Simulation summary

crystal  symmetry  functional  result
alpha-GaGeTe  -  r²SCAN  electron-phonon coupling λ with 0.05 electrons per atom in r2SCAN 0.34; logarithmic mean energy of the phonons that couple with 0.05 electrons per atom in r2SCAN 9.3 meV; superconducting temperature by anisotropic theory with 0.05 electrons per atom in r2SCAN 0.2 K; superconducting temperature with 0.05 electrons per atom in r2SCAN 0.1 K
CrB-type YSi  Cmcm  phonons alone in r2SCAN, at 300 K  mean free path of electrons at 300 K in r2SCAN, with any correction for spin-orbit coupling 8.4 nm; phonon-limited resistivity at 300 K in r2SCAN, with any correction for spin-orbit coupling 23.57 μΩ cm